Calculated properties

interstitial C near the interface of amorphous SiO2 on amorphous InGaZnO4, 1.4 Å into the amorphous InGaZnO4 from interface 2, bonded to 1 Ga + 2 O at charge +2, bonded to 2 O + 1 Zn at charge 0 by HISS (remark: one site in one model; shallow levels aren't counted; includes a wider rearrangement of the stack; the defect moves or rebonds away from this site) -> q(E_F = E_VBM), a-InGaZnO4 2 e, equilibrium defect charge in the n-type limit, E_F = E_C of amorphous InGaZnO4 0.00 e